Calculated properties

According to r2SCAN+rVV10, Cl substituting for Co at the coincidence interface of B20 CoSi(001) with two sheets of graphene (one solute atom per 0.77 nm², matched at 4:15 surface cells, rotated by 15°, graphene strained by 0.8% and -3%) (remark: not checked against measurements; an idealized interface, with no sites tried inside the graphene; may not be fully relaxed; the host has moments that may be an artifact; the interface was relaxed in a higher electronic state; the solute relaxes over 1 Å off that site) has a minimum segregation energy over all sites, relative to a substitutional site in bulk CoSi (negative if bound) of -6.12 eV.
According to r2SCAN, a Zn atom (neighbours O at 2.04, 2.06, 2.14 and 2.25 Å; H at 1.80 Å; nearest metal Zn at 2.74 Å; 1.8 Å from the defect) at an O vacancy holding one H (charge +1; as H on metal; the missing O was bonded to 1 In and 3 Zn; nearest metals Zn at 1.9 Å, Zn at 2.0 Å, In at 2.0 Å, Zn at 2.8 Å and Zn at 3.3 Å) in a-InGaZnO4 (remark: not checked against measurements; a learned potential made the glass; includes a lasting rearrangement of the glass; without the cell's charged background, about 0.2 eV higher per unit of positive charge; with the core hole its sign may differ) has an initial-state Zn 1s core-level shift (CLS) from the mean Zn binding energy in the defect-free film of 0.92 eV and a Zn 1s binding energy shift in the initial-state approximation, relative to the same atom without the defect of 0.64 eV.
According to scalar-relativistic r2SCAN, an isolated pair of neutral F and Nb atoms (lowest electronic state found, spin-unrestricted) has a Nα − Nβ at R = 1.3 Å of 2, a Nα − Nβ at R = 1.4 Å of 2, a Nα − Nβ at R = 1.5 Å of 4 and a Nα − Nβ at R = 1.6 Å of 4.
According to HSE06 ΔSCF on r2SCAN+rVV10 geometries, a C atom (in C2H6N; bonded to 3 H and N; 0.2 Å above the adsorbate-free surface's top heavy atom; one of 2 alike) of reacted Sn(NMe2)4 (split into C7H21N3Sn (with CH3 from the slab, with no bond to the surface) and C2H6N (on Si)) on SiO2(101) (α-cristobalite, 4.9 Si–CH3 nm⁻²) (coverage 0.61 per nm²) (remark: not checked against measurements; other products may be lower) has a ΔBE(C 1s) relative to C bound to 3 H and N in TDMASn vapor of -0.91 eV.
At the PBEsol (partly with r2SCAN force constants) + T-matrix and Boltzmann transport level, the point defect Bi_{Ga} in cubic gallium monoarsenide (neutral, 1e20 defects/cm³) (remark: the same calculation in r2SCAN missed its lab check; from a small supercell, whose images affect the defect strongly) shows a κL (300 K, defect mass perturbation only) of 21.4 W/(m K) and a LTC at 300 K with the defect modelled solely by changes in interatomic force constants of 18.9 W/(m K).
According to r2SCAN+rVV10, one H2O molecule on free-standing monolayer 1H-MoS2 with two S vacancies, one in each face and as close as they can be (remark: r2SCAN+rVV10 missed its lab check on the few such cases measured; the molecule can also react with the sheet) has an adsorption energy E_ads in the physisorbed state (negative when bound) of -0.225 eV.
According to HSE06, As-site Br in indium arsenide (remark: this method missed its lab check) has a highest thermodynamically stable charge state of 2 e and a lowest stable defect charge state of 0.00 e.
At the RPBE//rev-vdW-DF2 level, the breakup of surface-bound CH2NH2 into an adsorbed CH2NH fragment and one hydrogen adatom on the scandium/silicon-terminated (010) face of ScSi (c the shortest axis, b the longest) (remark: not checked against measurements) shows a reaction energy E_rxn, non-interacting separate adsorbates of 0.02 eV.
According to scalar-relativistic CCSD(T), the isolated neutral Cl–Tl diatomic system (lowest electronic state found, relative to the separate atoms) (remark: not checked against measurements; lacks spin-orbit coupling, which matters here) has an interaction potential at an internuclear distance of 1.6 Å of 10.64 eV, an interaction potential at an internuclear distance of 1.8 Å of 1.966 eV, an interaction potential at an internuclear distance of 2 Å of -2.010 eV and an interaction potential at an internuclear distance of 2.2 Å of -3.691 eV.
At the r2SCAN level, the hydrogen interstitial (H_i) in the vicinity of the Si(001)–SiO2 interface (structural model 2) (0.1 Å into the Si from interface 2, bonded to 2 Si at charge +1, bonded to 1 Si at charge -1) (remark: one site in one model; one charge is only metastable; its depth differs with its charge; the same calculation in HSE06 missed its lab check) shows an E(0/-1) − EV, with EV of Si of 0.88 eV.
At the binary-encounter-Bethe (BEB) theory on Hartree-Fock orbitals with an ωB97M-V threshold level, gaseous ZnCl (name: zinc monochloride) (remark: not checked against measurements) shows an electron-impact TICS at 70 eV of 6.39 Å², an electron-impact TICS at 100 eV of 6.15 Å², an electron-impact TICS at 200 eV of 4.97 Å², an electron-impact TICS at 500 eV of 3.12 Å² and an electron-impact TICS at 1000 eV of 1.98 Å².
According to LDA on r2SCAN geometries, the IDB* inversion domain boundary on (10-10) in carborundum [P6_3mc] (remark: not checked against measurements) has a planar fault energy of 496 mJ/m².
At the r2SCAN level, an O vacancy holding one H in amorphous In-Ga-Zn oxide (In:Ga:Zn = 3:1:1) (mean over sites, Fermi level at the conduction band minimum, against ½O2 and ½H2) (remark: a learned potential made the glass; not checked against measurements) shows an E_f (q = +1) of 2.71 eV.
At the ωB97M-V/SMD//B3LYP-D4 level, the aqueous cleavage of the Ge-O bond of Ge(OH)2F-OSiH3 (a cluster model of SiGe's oxide) by OH⁻ (3 further explicit waters, etchant at 1 mol/L, associative path) (remark: this method missed its lab check) shows an electronic complexation energy (reactant complex minus separated reactants) of -103.8 kJ mol⁻¹, an electronic energy change from the isolated reactants to the first TS (germanium–oxygen bond formation and 2 hydrogen transfers) of -67.3 kJ mol⁻¹, an electronic energy of the intermediate adduct with respect to the isolated reactants of -150.6 kJ mol⁻¹, a relative electronic energy of TS2 (Ge-O scission, separated reactants as zero) of -91.1 kJ mol⁻¹ and an electronic energy of the product complex relative to the isolated reactants of -134.1 kJ mol⁻¹.
At the harmonic transition-state theory on r2SCAN+rVV10//rev-vdW-DF2 level, SiCl3I* → SiCl3* + I* on Si-terminated HfSi(210) (b < c < a) (remark: the same calculation in rev-vdW-DF2 missed its lab check on barriers; an adsorbate has partly split; the barrier may be too low, as DFT didn't follow the whole path; it probably has a faster way to split) shows a 200 °C forward rate constant, log10(k/s⁻¹) of 11.5, a 300 °C forward rate constant, log10(k/s⁻¹) of 11.6 and a 400 °C forward rate constant, log10(k/s⁻¹) of 11.7.
According to r2SCAN-D4//ωB97X-D3(BJ), the gas-phase dissociative ionization e⁻ + GaH3(C2H4) → GaH2(C2H4)⁺ + H + 2 e⁻ (remark: not checked against measurements) has a thermochemical threshold at 0 K of 9.54 eV.
According to LAK on r2SCAN geometries, a Ga atom (neighbours O at 1.81, 1.88, 1.89 and 1.93 Å; nearest metal Ga at 3.01 Å; 4.31 Å from the defect) at an O vacancy (charge +1; the missing O was bonded to 3 Ga; nearest metals Ga at 1.7 Å, Ga at 1.9 Å, Ga at 2.5 Å, Ga at 3.0 Å and Ga at 3.5 Å) in amorphous Ga2O3 (remark: a learned potential made the glass; this form is never the stable one in HSE06) has a s-orbital spin population in the atom's PAW sphere of 0.003 electrons, an atomic p spin population (PAW sphere) of 0.005 electrons and a local d spin magnetization in the PAW sphere of 0.001 electrons.
At the PBE0-D3(BJ)/SMD//B3LYP-D4 level, the aqueous cleavage of the Ge-Si bond of GeH-Si at a corner of a ten-atom cage cut from silicon and capped with H, as on a (111) face, with Si elsewhere (a cluster model of SiGe) by HF (3 further explicit waters, etchant at 1 mol/L, direct path with no adduct) (remark: this method missed its lab check; ωB97M-V's barriers for Ge and SiGe are far above those from measured etch rates) shows a ΔG‡ at 25 °C (maximum rise in G from the reactants or any prior minimum) of 186.2 kJ mol⁻¹ and a lg(k/s⁻¹) per bond from Eyring theory at 25 °C and c(etchant) = 1 mol/L of -19.8.
At the PBEsol ΔSCF on r2SCAN+rVV10 geometries level, a surface Al atom (bonded to 3 O, and to O of the adsorbate; 0.3 Å above the adsorbate-free surface's top heavy atom) beside intact adsorbed acetylacetone (enol) on bare α-Al2O3(0001) (coverage 0.73 per nm²) (remark: its calibration, in a metal, may not carry over; at best metastable, as a reacted form is lower) shows an Al 2p3/2 core-electron binding energy (CEBE) from the adsorbate-free substrate's vacuum level on a scale anchored to one measured line of 78.51 eV.
According to ωB97X-D3(BJ), the gas-phase ligand exchange B(CH3)3 + Zn(C2H5)2 → B(CH2CH3)(CH3)2 + Zn(C2H5)(CH3) has a distance between the B and C atoms of the reacting bond in the first reactant of 1.58 Å, a Mayer bond order of the first reactant's reacting boron–carbon bond of 1.19, a Hirshfeld partial charge on the B atom of the first reactant of 0.20 e, a r(Zn-C) for the reacting bond of reactant 2 of 1.96 Å, a Zn–C Mayer bond order in the second reactant (reacting bond) of 0.97 and a zinc partial charge in reactant 2 (Hirshfeld scheme) of 0.48 e.
According to rev-vdW-DF2, CO adsorbed on Mo(110) with an O precoverage of 8.0 nm⁻² (1.12 nm² cell) (remark: this method missed its lab check on clean surfaces) has an adsorption energy (negative values indicate binding) of -1.49 eV and a shift in adsorption energy vs. the clean surface (positive if weaker) of 0.48 eV.
At the B3LYP-D4/C-PCM with no outer waters level, aqueous [HfF5(OH)]²⁻ (octahedral, singlet) shows a harmonic frequency of the highest-energy normal mode of 3843 cm-1.
At the PBE0-D3(BJ)//ωB97X-D3(BJ) level, the gas-phase EI fragmentation pathway Ge(SH)3 + e⁻ → [Ge(SH)2]⁺ + SH + 2e⁻ (remark: not checked against measurements) shows a thermochemical threshold at 0 K of 10.31 eV.
At the r2SCAN level, Co on La's site in hexagonal La2O3 [P-3m1] (in its lowest form at each charge) (remark: not checked against measurements) shows a relaxation volume in charge state 0 of -3.5 Å3.
At the PBEsol level, the band of the bend of NH bonded to two Si (the 2nd highest in wavenumber of 3 such; 3 modes per cell) on amorphous Si3N4 at surface coverages of 4.3 nm⁻² for NH2 and 4.3 nm⁻² for NH (1.2 nm² cell) (remark: not checked against measurements; one small patch, and a learned potential made the glass) shows an integrated IR absorption intensity per cell, polarised along the surface normal of 28 km/mol.
At the PBEsol level, As on N's site next to a vacancy of N in rock-salt TiN [Fm-3m] (in the lowest form on its migration path) (remark: a rival form or path lies close; not checked against measurements) shows an algebraically smallest eigenvalue of Pij, the elastic dipole tensor (positive if the crystal expands) of 23.9 eV, a median of the three elastic dipole tensor eigenvalues (positive when the crystal tends to expand) of 26.6 eV and an elastic dipole tensor, max. principal value (> 0 for expansion) of 29.3 eV.
At the PBEsol level, the clean m-HfO2(-111) surface with an adsorbed Ni_5 cluster (unreacted with the surface) (remark: the same calculation in r2SCAN+rVV10 missed its lab check) shows an energy of the heaped or upright form less the flat-lying form of -0.81 eV.
At the ωB97M-V//ωB97X-D3(BJ) level, gaseous MoCl4(NHtBu) (name: (tert-butylamido)tetrachloromolybdenum) (remark: not checked against measurements) shows an EA_adiab of 3.87 eV.
At the optB88-vdW//rev-vdW-DF2 level, Al(Me-amd)(C2H5)2* → Al(C2H5)2* + Me-amd* on Al/Rh-terminated RhAl(110) (Me-amd: N,N'-dimethylacetamidinate) (remark: the same calculation in rev-vdW-DF2 missed its lab check; only an estimate, as no saddle converged; the top lies below the separated reactants or products) shows an activation energy from the adsorbed reactant of 0.15 eV and an ETS relative to the gas-phase reactant of -1.68 eV.
At the ωB97M-V/SMD//B3LYP-D4 with no outer waters level, the formation of [Fe(NH3)5(H2O)]²⁺ from [Fe(NH3)4(H2O)2]²⁺ and NH3 in aqueous solution with release of H2O (remark: this method missed its lab check; the method's mean absolute error on like measurements is 8.1 log units; a species may have a lower form) shows a log stability constant (log₁₀ K) at 25 °C of 1.9 and a standard-state reaction Gibbs free energy (25 °C) of -11.1 kJ mol⁻¹.
At the ωB97M-V/SMD//B3LYP-D4 with 12 explicit outer waters plus a DLPNO-CCSD(T) correction found without them level, the aqueous equilibrium [Sn(H2O)6]⁴⁺ + F⁻ ⇌ [SnF(H2O)5]³⁺ + H2O (remark: the same calculation in ωB97M-V/SMD missed its lab check; the method's mean absolute error on like measurements is 2.3 log units) shows a log stability constant (log₁₀ K) at 25 °C of 13.4.
According to r2SCAN, the fcc Cu Σ19(331)[1-10] STGB containing a solute Cl atom (substituting for Cu on the boundary plane, one solute atom per 1.11 nm²) (remark: this method missed its lab check) has a solute segregation energy, referenced to a substitutional site in bulk Cu (negative values favour segregation) of -1.02 eV.